Calculations on F on N's site next to Fe on Ga's site in wurtzite GaN (P63mc) (charge +2, spin 5/2, about Cs symmetry, nucleus: Ga with 4 N at 1.93 to 1.96 Å, 3.2 Å from the atom with the most spin, mean of 2 alike, the higher in isotropic coupling's size of 2 such) with DD-PBE0 on HSE06 geometries yield a ⁶⁹Ga quadrupole coupling constant of -7.49 MHz and a local spin population from Voronoi analysis of 0.013 electrons.

Calculations on a substitutional Hg impurity at the Ga site (HgGa) in β-gallium oxide (No. 12) (charge 0, spin 1/2, on the Ga site with 6 O at a mean 2.00 Å, about C1 symmetry, nucleus: Ga with 4 O at 1.83 to 1.85 Å, 3.32 Å from the atom with the most spin) with r2SCAN on HSE06 geometries yield a ⁶⁹Ga quadrupole coupling constant of 13.8 MHz and a local spin population from Voronoi analysis of 0.000 electrons.